Computed values

r2SCAN meta-GGA gives tetragonal lanthanum ruthenium silicide LaRuSi3 (I4mm, no. 107) a volume-normalised absorption cross-section of a small spherical particle in water over 400–700 nm of 14 μm²/μm³ and a volume-normalised absorption cross-section of a small spherical particle in water over 700–1350 nm of 4.6 μm²/μm³.

r2SCAN meta-GGA gives orthorhombic intermetallic Sr3Cu4Zn4 (Immm, no. 71) a volume-normalised absorption cross-section of a small spherical particle in water over 400–700 nm of 29 μm²/μm³ and a volume-normalised absorption cross-section of a small spherical particle in water over 700–1350 nm of 4.1 μm²/μm³.

r2SCAN meta-GGA gives monoclinic Sc6Ge2PTe3 (C2/m, no. 12) a volume-normalised absorption cross-section of a small spherical particle in water over 400–700 nm of 14 μm²/μm³ and a volume-normalised absorption cross-section of a small spherical particle in water over 700–1350 nm of 4.2 μm²/μm³.

r2SCAN meta-GGA gives orthorhombic intermetallic Pd5Sn2 (Cccm, no. 66) a volume-normalised absorption cross-section of a small spherical particle in water over 400–700 nm of 20 μm²/μm³ and a volume-normalised absorption cross-section of a small spherical particle in water over 700–1350 nm of 5.1 μm²/μm³.

r2SCAN meta-GGA predicts that orthorhombic intermetallic La2RuAg (Amm2, no. 38) has a volume-normalised absorption cross-section of a small spherical particle in water over 400–700 nm of 17 μm²/μm³ and a volume-normalised absorption cross-section of a small spherical particle in water over 700–1350 nm of 5.1 μm²/μm³.

r2SCAN meta-GGA gives orthorhombic intermetallic Ta3WRu (Cmcm, no. 63) a volume-normalised absorption cross-section of a small spherical particle in water over 400–700 nm of 8.5 μm²/μm³ and a volume-normalised absorption cross-section of a small spherical particle in water over 700–1350 nm of 3.0 μm²/μm³.

r2SCAN+rVV10 predicts that orthorhombic strontium zirconium telluride SrZrTe4 (Cmcm, no. 63) has a volume-normalised absorption cross-section of a small spherical particle in water over 400–700 nm of 18 μm²/μm³ and a volume-normalised absorption cross-section of a small spherical particle in water over 700–1350 nm of 4.9 μm²/μm³.

r2SCAN meta-GGA predicts that orthorhombic lanthanum palladium silicide La2PdSi3 (Imm2, no. 44) has a volume-normalised absorption cross-section of a small spherical particle in water over 400–700 nm of 15 μm²/μm³ and a volume-normalised absorption cross-section of a small spherical particle in water over 700–1350 nm of 5.7 μm²/μm³.

r2SCAN meta-GGA gives tetragonal LaNiPdSbAs (P4/nmm, no. 129) a volume-normalised absorption cross-section of a small spherical particle in water over 400–700 nm of 17 μm²/μm³ and a volume-normalised absorption cross-section of a small spherical particle in water over 700–1350 nm of 7.4 μm²/μm³.

r2SCAN meta-GGA predicts that hexagonal intermetallic GaAl11 (P6/mmm, no. 191) has a volume-normalised absorption cross-section of a small spherical particle in water over 400–700 nm of 1.6 μm²/μm³ and a volume-normalised absorption cross-section of a small spherical particle in water over 700–1350 nm of 0.42 μm²/μm³.

r2SCAN meta-GGA gives tetragonal intermetallic ScPd14In (P4/mmm, no. 123) a volume-normalised absorption cross-section of a small spherical particle in water over 400–700 nm of 16 μm²/μm³ and a volume-normalised absorption cross-section of a small spherical particle in water over 700–1350 nm of 4.0 μm²/μm³.

r2SCAN meta-GGA predicts that cubic intermetallic NpNi2 (Fd-3m, no. 227) has a volume-normalised absorption cross-section of a small spherical particle in water over 400–700 nm of 10 μm²/μm³ and a volume-normalised absorption cross-section of a small spherical particle in water over 700–1350 nm of 3.2 μm²/μm³.